Computed values

K2ClBr in R-3m, (11-20) surface, 6.9 Å film by PBE -> electron affinity 1.72 eV
triclinic ordered Si₁.₅Sn₀.₂₅Ge₀.₂₅C in P1, #1 by PBEsol -> density 4.176 g/cm³, mean distance to the nearest neighbour 1.999 Å, lattice constant a 3.155 Å, lattice constant b 5.655 Å, lattice constant c 9.224 Å, mean distance from Ge to its 4 nearest neighbours 2.369 Å
cubic TiPdSi (titanium palladium silicide) in F4̄3m, #216, (110) surface plane, 10.3 Å thick by PBEsol -> mean distance to the nearest neighbour 2.460 Å, distance between the film's outermost nuclei 8.200 Å, shortest distance between two atoms 2.411 Å
monoclinic InAl₂PAs₂ in Cm, #8, (010) surface plane, 6.1 Å thick by PBEsol -> mean distance to the nearest neighbour 2.417 Å, distance between the film's outermost nuclei 4.726 Å, shortest distance between two atoms 2.326 Å
monoclinic magnesium titanate in C2/m, #12, (001) surface plane, 12.7 Å thick by PBE -> electron affinity 3.75 eV
tetragonal ordered In₀.₈Al₀.₂As in I4̄m2, #119 by PBEsol -> bulk modulus 58 GPa
TaVO4 in Cmmm by PBE -> net magnetic moment 0.33 μB/atom
HfSnS₄ (hafnium tin sulfide), 2D sheet by LAK -> electron affinity 6.09 eV
cubic WAl₁₂ intermetallic in Im3̄, #204 by PBEsol -> volume 16.5 Å³/atom
alpha-bismuth, (101̄1) surface plane, 18.9 Å thick by LDA (remark: doubtful: it includes the strain energy of another functional's geometry) -> surface energy 0.59 J/m2; vs lab value: Bi (phase not stated): mean surface energy 0.521 J/m² (512 K, in vacuum or argon)
cubic aluminum in Fm3̄m, #225, (111) surface plane, 16.2 Å thick by MS2 -> surface energy 0.97 J/m2; vs lab value: Al (Fm-3m): mean surface energy 0.98 J/m² (solid-vapor surface)
monoclinic ordered ZnIn₀.₅Al₁.₅O₄ in Cm, #8, Li atom occupying a Zn lattice site (Li_Zn) (site 2 of 2), site fraction 1/4 by r²SCAN+D3(BJ)-ATM (remark: doubtful: it includes the strain energy of another functional's geometry) -> substitution energy 0.91 eV
triclinic ordered Hf₀.₅Ti₀.₅WO₄ in P1, #1 by PBE -> volume 10.8 Å³/atom
orthorhombic ordered InTe₀.₅S₀.₅ in Pmn2₁, #31, (100) surface plane, 8.5 Å thick by HSEsol -> computed smallest direct gap 1.819 eV
monoclinic ordered Hf₀.₅Zr₀.₅S₂ in C2/m, #12 by r²SCAN+D3(BJ) -> lattice constant a 13.31 Å, lattice constant b 3.651 Å, lattice constant c 6.322 Å, density 4.886 g/cm³, mean distance to the nearest neighbour 2.544 Å, β of the conventional cell 118.3 °
trigonal ordered InP₀.₅Sb₀.₅ in P3m1, #156, (112̄0) surface plane, 6.6 Å thick by PBEsol -> electron affinity 4.41 eV